First-principles data

compound & space group & case & observed & theory & remark & average electron effective mass [m0] \\
\hline
Sn2GeSiO8 & Pm & (001) plane strained biaxially by +1.5% & - & DFT (PBEsol) & - & 0.22 \\
ZrTiN2Br2 & Pmm2 & - & - & DFT-LDA & doubtful & 0.37 \\
WMoS2Se2 & Cm & +3.6% [001] uniaxial strain & - & DFT (PBE) & doubtful & 0.70 \\
Sc2Ge2Se5 & P-3m1 & - & - & DFT-LDA & - & 0.23 \\
Pb2HfTiO6 & P4mm & (001) plane strained biaxially by -0.8% & - & DFT (PBEsol) & - & 0.82 \\
LuGaO3 & P63/mmc & at the lattice parameters of LuAlO3 & - & SCAN & - & 0.34 \\
YScAl4N6 & Cm & - & - & DFT (PBE) & - & 0.42 \\
PbMgS2 & R3m & - & - & rev-vdW-DF2 & - & 0.54 \\
LiPb2ReO6 & Fm-3m & - & - & DFT (PBEsol) & - & 0.69 \\
CdZnSe2 & P3m1 & - & - & PBE+D3(BJ) & - & 0.07 \\
matlockite-type bismuthyl bromide & - & (001) plane strained biaxially by +2.4% & - & DFT-LDA & - & 0.43 \\
galena (PbS) & Fm-3m & - & electron mass = 0.1 m_e & DFT (PBEsol) & - & 0.14 \\
Ba3Zr2S7 & I4/mmm & - & - & r2SCAN+D3(BJ)-ATM & - & 0.28 \\
GeSi5N8 & Pm & (001) plane strained biaxially by -1% & - & DFT (PBEsol) & doubtful & 0.47 \\
MgZnSc4O8 & F-43m & -1.2% [001] uniaxial strain & - & GLLB-SC & - & 0.58 \\
Sc2InAlN4 & Cm & - & - & RPBE & - & 0.53 \\
8H-silicon carbide & - & +1.5% [11-20] uniaxial strain & unstrained SiC (α, wurtzite, P63mc): electron mass = 0.6 m_e & optB88-vdW & - & 0.40 \\
HfSi2N4 & Cc & - & - & r2SCAN meta-GGA & - & 0.52 \\
Sr3SiSe & P3m1 & - & - & DFT (PBE) & - & 0.20 \\
Ga2TeSe & P-6m2 & 5% unlike-species pairs, P-6m2 ordering & - & PBE+D3(BJ) & - & 0.10 \\
SiGe & Pm & +0.8% [010] uniaxial strain & - & DFT (PBE) & doubtful: the gap is so narrow that the bands may be inverted & 0.14 \\
Cs3Ta2NbO9 & P-3m1 & - & - & DFT (PBE) & - & 0.41 \\
GaBP2 & R3m & - & - & DFT (PBE) & - & 0.32 \\
In5Al2PAs6 & Imm2 & - & - & DFT (PBE) & - & 0.03 \\